Simulation summary

| Compound | System | Method | Remark | Result |
|---|---|---|---|---|
| [TiF4(H2O)2]- (solvent: water) | six-coordinate octahedral, total spin 1/2 | ωB97M-V/SMD//B3LYP-D4 with no outer waters | - | intrinsic atomic orbital (IAO) charge of the Ti atom 1.44 e; mean IAO partial charge on the F ligands -0.67 e; average intrinsic atomic orbital (IAO) charge per coordinated water molecule 0.11 e; IAO charge on the most positive H 0.427 e; integrated spin density on Ti 0.94 |
| neutral complex [TiOCl2(H2O)3] in water | distorted octahedron, spin multiplicity 1 | ωB97M-V/SMD//B3LYP-D4 with no outer waters | a structure keeps a stray imaginary mode | intrinsic atomic orbital (IAO) charge of the Ti atom 1.22 e; mean IAO partial charge on the Cl ligands -0.53 e; average intrinsic atomic orbital (IAO) charge per coordinated water molecule 0.15 e; IAO-derived charge on the oxo (=O) ligand -0.61 e; IAO charge on the most positive H 0.446 e |
| [Ti(H2O)7]⁴⁺ ion in water | capped trigonal prismatic, singlet | ωB97M-V/SMD//B3LYP-D4 with no outer waters | - | intrinsic atomic orbital (IAO) charge of the Ti atom 1.71 e; average intrinsic atomic orbital (IAO) charge per coordinated water molecule 0.33 e; IAO charge on the most positive H 0.476 e |
| [TiO(C2O4)(OH)2]²⁻ dissolved in water | distorted square pyramidal, singlet, ligand bound by 2 carboxyl O; ligand, in any protonation state: oxalate | ωB97M-V/SMD//B3LYP-D4 with no outer waters | - | intrinsic atomic orbital (IAO) charge of the Ti atom 1.39 e; intrinsic atomic orbital charge on the oxalate ligand -1.52 e; average OH ligand charge (IAO) -0.53 e; IAO-derived charge on the oxo (=O) ligand -0.81 e; IAO charge on the most positive H 0.391 e |
| neutral complex [Ti(C4H6NO4)(OH)3(H2O)] in water | distorted octahedral, singlet, ligand bound by 1 amine N and 1 carboxyl O, protonated at carboxyl O; ligand, in any protonation state: L-aspartate | ωB97M-V/SMD//B3LYP-D4 with no outer waters | - | intrinsic atomic orbital (IAO) charge of the Ti atom 1.46 e; intrinsic atomic orbital charge on the L-aspartate ligand -0.40 e; IAO-derived charge of the aquo ligand 0.09 e; average OH ligand charge (IAO) -0.39 e; IAO charge on the most positive H 0.440 e |